Simulation summary

LaLuY2O6 in Pm, +1% uniaxial strain along [100] / GGA-PBEsol / V/N 14 Å³/atom
HfO2 in Pca21, +2% biaxial strain in the (100) plane / HSE / calculated minimum direct band gap 6.187 eV [expt.: unstrained HfO2 (phase not stated): smallest direct gap = 5.9 eV]